{"formula": "clean TiN(100) surface", "case": "reaction [C6H6N]* + ZrCl4 → Cl* + [C6H6N]ZrCl3 at a full inhibitor layer of aniline (bound by aniline → C6H6N* + ½ H2; 4.5 per nm²), 1.78 nm² supercell", "xc": "rev-vdW-DF2//r²SCAN+rVV10", "remark": "not checked against measurements; in the adsorbed product the ligand only bridges to the surface", "reaction energy with the products still adsorbed, referenced to the separated reactants [eV]": 0.79}
{"formula": "bare Ru(0001)", "case": "reaction SiH2(NEt2)2 → SiH(NEt2)2* + H* (SiH2(NEt2)2 = bis(diethylamino)silane) at a full inhibitor layer of butanethiol (bound by BuSH → C4H9S* + ½ H2; 5.7 per nm²), less one molecule per cell,, 1.57 nm² cell", "xc": "r²SCAN+rVV10", "remark": "not checked against measurements", "reaction energy with the products still adsorbed, referenced to the separated reactants [eV]": 0.06}
{"formula": "α-cristobalite SiO2(101) with 4.9 Si-H per nm²", "case": "reaction Mo(PhEt)2 → Mo(PhEt)* + PhEt (Mo(PhEt)2 = bis(ethylbenzene)molybdenum), 1.63 nm² cell", "xc": "r²SCAN+rVV10", "remark": "not checked against measurements", "ΔE_rxn (separated reactants → separated products) [eV]": 1.67}
{"formula": "clean Cu(110) surface", "case": "reaction [C4H9S]* + HfCl4 → Cl* + [C4H9S]HfCl3 at a full inhibitor layer of butanethiol (bound by BuSH → C4H9S* + ½ H2; 5.6 per nm²), 1.08 nm² supercell", "xc": "optB88-vdW//r²SCAN+rVV10", "remark": "not checked against measurements", "ΔE_rxn (separated reactants → separated products) [eV]": 1.10}
{"formula": "aminated (001) facet of monoclinic HfO₂ with bridge sites occupied by NH₂ at 3.8 groups/nm² and OH at 3.8 groups/nm²", "case": "reaction O-H* + MoO2Cl2 → O-MoO2Cl* + HCl at a full inhibitor layer of aniline (bound by aniline + NH2* → C6H6N* + NH3; 3.8 per nm²), 1.06 nm² supercell", "xc": "optB88-vdW//r²SCAN+rVV10", "remark": "not checked against measurements; other bonds change too; the slab has a lower form", "ΔE_rxn (separated reactants → separated products) [eV]": 0.24}
{"formula": "NH₂/NH-terminated amorphous Si₃N₄ (4.3 NH₂/nm², 4.3 NH/nm²)", "case": "reaction Ru(tmm)(CO)3 → Ru(tmm)(CO)2* + CO (Ru(tmm)(CO)3 = tricarbonyl(trimethylenemethane)ruthenium) at a full inhibitor layer of 1,2-ethanedithiol (bound by ethanedithiol + NH2* → C2H5S2* + NH3; 3.4 per nm²), less one molecule per cell,, 1.16 nm² supercell", "xc": "rev-vdW-DF2//r²SCAN+rVV10", "remark": "not checked against measurements; its edge-sharing tetrahedra may be unusually reactive; one patch of a glass that a learned potential made; the reference layer relaxed to a lower form; the slab has a lower form", "reaction energy with the products still adsorbed, referenced to the separated reactants [eV]": 0.70, "ΔE_rxn (separated reactants → separated products) [eV]": 0.88}
{"formula": "clean a-Al₂O₃ surface", "case": "reaction Ru(tmm)(CO)3 → Ru(tmm)(CO)2* + CO (Ru(tmm)(CO)3 = tricarbonyl(trimethylenemethane)ruthenium), 1.11 nm² supercell", "xc": "rev-vdW-DF2//r²SCAN+rVV10", "remark": "not checked against measurements; one patch of a glass that a learned potential made", "reaction energy with the products still adsorbed, referenced to the separated reactants [eV]": 0.15, "ΔE_rxn (separated reactants → separated products) [eV]": 0.33}
{"formula": "clean W(110) surface", "case": "reaction C3H7O* + H2 → iPrOH + H* at a full inhibitor layer of isopropanol (bound by iPrOH → C3H7O* + ½ H2; 4.0 per nm²), 1.48 nm² supercell", "xc": "r²SCAN+rVV10", "remark": "this method missed its lab check on layers' densities and losses", "reaction energy with the products still adsorbed, referenced to the separated reactants [eV]": 0.14, "ΔE_rxn (separated reactants → separated products) [eV]": 0.72, "by-product desorption energy [eV]": 0.57}
{"formula": "Si(100)-(2×1) with two Cl per dimer, one on each dimer atom", "case": "reaction Cl* + Si3H8 → H* + SiH(SiH3)2Cl, 1.18 nm² supercell", "xc": "rev-vdW-DF2//r²SCAN+rVV10", "remark": "not checked against measurements", "reaction energy with the products still adsorbed, referenced to the separated reactants [eV]": -0.37, "ΔE_rxn (separated reactants → separated products) [eV]": 0.02, "by-product desorption energy [eV]": 0.39}
{"formula": "native-oxide model for ruthenium consisting of a disordered RuO₂ layer on Ru(0001) with 3.8 OH per square nanometre", "case": "reaction Ru(EtCp)2 → C14H17Ru* + H* (by C-H scission; Ru(EtCp)2 = bis(ethylcyclopentadienyl)ruthenium) at a full inhibitor layer of butanethiol (bound by BuSH + OH* → C4H9S* + H2O; 3.8 per nm²), less one molecule per cell,, 1.57 nm² supercell", "xc": "r²SCAN+rVV10", "remark": "not checked against measurements; its electronic state is in doubt; one patch of a glass that a learned potential made; the reference layer relaxed to a lower form", "reaction energy with the products still adsorbed, referenced to the separated reactants [eV]": 0.97}
{"formula": "clean Mo(110) surface", "case": "reaction [C4H9S]* + MoO2Br2 → Br* + [C4H9S]MoO2Br* at a full inhibitor layer of butanethiol (bound by BuSH → C4H9S* + ½ H2; 5.9 per nm²), 1.54 nm² supercell", "xc": "r²SCAN+rVV10", "remark": "not checked against measurements; other bonds change too", "reaction energy with the products still adsorbed, referenced to the separated reactants [eV]": -2.55, "ΔE_rxn (separated reactants → separated products) [eV]": 2.52}
{"formula": "bare Co(0001)", "case": "reaction HfCl4 → HfCl3* + Cl* at a full inhibitor layer of trimethoxy(propyl)silane (bound by Si(nPr)(OMe)3 → SiC6H15O3* + ½ H2; 1.4 per nm²), less one molecule per cell,, 1.47 nm² cell", "xc": "r²SCAN+rVV10", "remark": "not checked against measurements", "reaction energy with the products still adsorbed, referenced to the separated reactants [eV]": -2.32}